When an O vacancy with added 2 H near the interface of amorphous SiO2 on amorphous InGaZnO4 (2.2 Å into the amorphous InGaZnO4 from interface 2) is calculated with HISS (remark: one site in one model; the glass itself may hold the carrier; the passivant doesn't stay bonded at the defect; a nearby site is lower; a lower state of another sort isn't counted; includes a wider rearrangement of the stack; an unsure charge correction; the same calculation in HSE06 missed its lab check), the +4/+2 CTL referenced to the VBM of amorphous InGaZnO4 is 3.44 eV.